monoclinic Au3O4(010) in P2_1/c (13.6 Å film) was studied in DFT-LDA (remark: doubtful: it includes the strain energy of another functional's geometry), where its surface energy equals 1.14 J/m2.

wurtzite CdSe(10-10) (14.9 Å film) was studied in r2SCAN+D4 (remark: doubtful: it includes the strain energy of another functional's geometry), where its surface energy equals 0.40 J/m2.

tetragonal AsCuIn2S2(100) in I-4m2 (4.1 Å film) was studied in DFT (PBEsol), where its surface energy equals 0.40 J/m2.

Within hybrid DFT (HSE06), hexagonal CoLaZn(10-10) in P-62m (12.1 Å film) (remark: doubtful: it includes the strain energy of another functional's geometry) is found to have a surface energy of 1.02 J/m2.

tetragonal Ag5Al4(100) in I4/mmm (8.7 Å film) was studied in r2SCAN+rVV10, where its surface energy equals 1.26 J/m2.

Within SevenNet-0 (machine-learned potential), monoclinic OsP4Ru(110) in P2/m (10.1 Å film) is found to have a surface energy of 0.47 J/m2.

Within PET-OMat-S (machine-learned potential), hexagonal Al6IrSi2(10-10) in P-62m (17.3 Å film) is found to have a surface energy of 0.77 J/m2.

monoclinic Cu4Ni3(100) in C2/m (4.1 Å film) was studied in DFT (PBEsol), where its surface energy equals 2.12 J/m2.

orthorhombic GeNi3(100) in Pmmn (8.1 Å film) was studied in hybrid DFT (HSE06) (remark: doubtful: it includes the strain energy of another functional's geometry), where its surface energy equals 1.71 J/m2.

Within PET-OMat-S (machine-learned potential), monoclinic Ba8Ga2Zn(110) in C2/m (11.0 Å film) is found to have a surface energy of 0.28 J/m2.

monoclinic C5V6(110) in C2/m (12.5 Å film) was studied in DFT (PBEsol), where its surface energy equals 3.25 J/m2.

Within EAM (force field), the (110) surface of ZrTi4 in I4/m (13.9 Å film) is found to have a surface energy of 1.53 J/m2.

Within hybrid DFT (HSE06), rhombohedral AgPtRu2(11-20) in R3m (6.8 Å film) (remark: doubtful: it includes the strain energy of another functional's geometry) is found to have a surface energy of 2.19 J/m2.

Within HSE12s, orthorhombic C3FeLa3(001) in Cmcm (5.4 Å film) (remark: doubtful: it includes the strain energy of another functional's geometry) is found to have a surface energy of 0.87 J/m2.

Within MACE-MPA-0 (machine-learned potential), perovskite BiInO3(100) in Pna2_1 (6.0 Å film) is found to have a surface energy of 0.66 J/m2.

D022 Pt3V(100) in I4/mmm (7.7 Å film) was studied in vdW-DF-cx (remark: doubtful: it includes the strain energy of another functional's geometry), where its surface energy equals 2.89 J/m2.

Within PET-OMAD-S (machine-learned potential), monoclinic La4Pd2Sn5(110) in C2/m (8.6 Å film) is found to have a surface energy of 0.98 J/m2.

Within HSE03, the (110) surface of Zr4TiN5 in I4/m (15.1 Å film) (remark: doubtful: it includes the strain energy of another functional's geometry) is found to have a surface energy of 2.28 J/m2.

The (100) surface of Sc5SiSe4 in I4/m (4.3 Å film) was studied in optB88-vdW (remark: doubtful: it includes the strain energy of another functional's geometry), where its surface energy equals 1.07 J/m2.

trigonal CdMg2Se4Zn(11-20) in P3m1 (10.4 Å film) was studied in PET-OMAD-S (machine-learned potential), where its surface energy equals 0.36 J/m2.

tetragonal Al3Co2Pd(110) in P4/mmm (5.9 Å film) was studied in HSE12s (remark: doubtful: it includes the strain energy of another functional's geometry), where its surface energy equals 0.60 J/m2.

The (110) surface of ZrPbO4 in I41/a (7.4 Å film) was studied in hybrid DFT (HSE06), where its surface energy equals 1.01 J/m2.

Within rMS-RPBEl, tetragonal AgAu2Nb(110) in P4/mmm (4.1 Å film) (remark: doubtful: it includes the strain energy of another functional's geometry) is found to have a surface energy of 1.40 J/m2.

Within hybrid DFT (HSE06), tetragonal GaGeNb4(101) in P4/mcc (8.0 Å film) (remark: doubtful: it includes the strain energy of another functional's geometry) is found to have a surface energy of 2.31 J/m2.

monoclinic BaCs2I4(010) in C2/m (12.7 Å film) was studied in r2SCAN+D4 (remark: doubtful: it includes the strain energy of another functional's geometry), where its surface energy equals 0.26 J/m2.

tetragonal Fe2NiPt3(110) in P4/mmm (3.8 Å film) was studied in DFT (r2SCAN), where its surface energy equals 2.20 J/m2.

tetragonal CrGeMn2N(100) in I4/mcm (5.2 Å film) was studied in DFT (PBEsol), where its surface energy equals 2.00 J/m2.

orthorhombic BiMg6Sn5(001) in Immm (14.5 Å film) was studied in DFT (r2SCAN) (remark: doubtful: the cells may differ in a second way, such as a distortion that only some of them made, so their differences needn't come from the stated change), where its surface energy equals 0.50 J/m2.

tetragonal BeCd3Te4(100) in I-42m (15.7 Å film) was studied in hybrid DFT (HSE06), where its surface energy equals 0.69 J/m2.

Within AM05, the (11-20) surface of KCdBiCl6 in P312 (6.9 Å film) (remark: doubtful: it includes the strain energy of another functional's geometry) is found to have a surface energy of 0.17 J/m2.

Within optPBE-vdW, the (010) surface of LaPTe in Pnma (8.0 Å film) (remark: doubtful: it includes the strain energy of another functional's geometry) is found to have a surface energy of 0.80 J/m2.

Within PET-OMat-S (machine-learned potential), orthorhombic InSY3(100) in Cmcm (5.8 Å film) is found to have a surface energy of 1.01 J/m2.